## gas-phase reaction Rh(EtCp)(chd) → Rh(chd) + EtCp, chd: 1,3-cyclohexadiene
ωB97M-V//PBE0-D3(BJ) results
remark: not checked against measurements; unsure, as CCSD(T) disagrees; a structure keeps a stray imaginary mode
bond strength as the dissociation enthalpy at T = 298 K: 432.2 kJ mol⁻¹
reaction free energy at 298 K and 1 bar: 365 kJ mol⁻¹
reaction free energy at 500 K and 1 bar: 319 kJ mol⁻¹
reaction free energy at 700 K and 1 bar: 273 kJ mol⁻¹

## gas-phase reaction InH3(CO) → InH3 + CO
r²SCAN-D4//PBE0-D3(BJ) results
remark: this method missed its lab check
bond strength as the dissociation enthalpy at T = 298 K: 29.0 kJ mol⁻¹

## the gas-phase reaction Be(NMe2)2 → Be(NMe2) + NMe2
ωB97M-V//PBE0-D3(BJ) results
remark: not checked against measurements
bond strength as the dissociation enthalpy at T = 298 K: 435.5 kJ mol⁻¹
reaction free energy at 298 K and 1 bar: 380 kJ mol⁻¹
reaction free energy at 500 K and 1 bar: 340 kJ mol⁻¹
reaction free energy at 700 K and 1 bar: 301 kJ mol⁻¹

## the gas-phase reaction Zn(EtCp)2 → Zn(EtCp) + EtCp
CCSD(T)//PBE0-D3(BJ) results
remark: not checked against measurements
bond strength as the dissociation enthalpy at T = 298 K: 263.2 kJ mol⁻¹

## gas-phase reaction Ti(NH2)(OMe)3 → Ti(OMe)3 + NH2
CCSD(T)//PBE0-D3(BJ) results
remark: not checked against measurements
bond strength as the dissociation enthalpy at T = 298 K: 338.9 kJ mol⁻¹

## gas-phase reaction GaCl2(OH) → GaCl2 + OH
ωB97M(2)//PBE0-D3(BJ) results
remark: not checked against measurements
bond strength as the dissociation enthalpy at T = 298 K: 421.3 kJ mol⁻¹

## gas-phase reaction BCl2(NEt2) → BCl2 + NEt2
ωB97M(2)//PBE0-D3(BJ) results
remark: not checked against measurements
bond strength as the dissociation enthalpy at T = 298 K: 530.5 kJ mol⁻¹

## gas-phase reaction Ga(SMe)3 → Ga(SMe)2 + SMe
ωB97M-V//PBE0-D3(BJ) results
remark: not checked against measurements
bond strength as the dissociation enthalpy at T = 298 K: 324.1 kJ mol⁻¹
reaction free energy at 298 K and 1 bar: 270 kJ mol⁻¹
reaction free energy at 500 K and 1 bar: 231 kJ mol⁻¹
reaction free energy at 700 K and 1 bar: 192 kJ mol⁻¹

## gas-phase reaction VCl3(OSiMe3) → VCl3 + OSiMe3
ωB97M(2)//PBE0-D3(BJ) results
remark: not checked against measurements
bond strength as the dissociation enthalpy at T = 298 K: 414.9 kJ mol⁻¹

## gas-phase reaction Hf(NEtMe)(OMe)3 → Hf(OMe)3 + NEtMe
ωB97M-V//PBE0-D3(BJ) results
remark: not checked against measurements
bond strength as the dissociation enthalpy at T = 298 K: 375.4 kJ mol⁻¹
reaction free energy at 298 K and 1 bar: 312 kJ mol⁻¹
reaction free energy at 500 K and 1 bar: 266 kJ mol⁻¹
reaction free energy at 700 K and 1 bar: 221 kJ mol⁻¹

## the gas-phase reaction InEt → In + Et
ωB97M-V//PBE0-D3(BJ) results
remark: not checked against measurements; spin-orbit coupling is treated only roughly
bond strength as the dissociation enthalpy at T = 298 K: 188.6 kJ mol⁻¹
reaction free energy at 298 K and 1 bar: 152 kJ mol⁻¹
reaction free energy at 500 K and 1 bar: 127 kJ mol⁻¹
reaction free energy at 700 K and 1 bar: 102 kJ mol⁻¹

## gas-phase reaction SiH3(OiPr) → SiH2(OiPr) + H
ωB97M-V//PBE0-D3(BJ) results
bond strength as the dissociation enthalpy at T = 298 K: 387.7 kJ mol⁻¹
reaction free energy at 298 K and 1 bar: 353 kJ mol⁻¹
reaction free energy at 500 K and 1 bar: 329 kJ mol⁻¹
reaction free energy at 700 K and 1 bar: 303 kJ mol⁻¹